Within PBEsol at r²SCAN's lattice, Si-site Mg in 4H-silicon carbide (space group P63mc) (4H polytype, charge 0, C3v symmetry) is found to have a Mg–C separation averaged over 4 neighbours of the defect's magnesium atom (96-site supercell, single-k-point sampling) of 2.099 Å.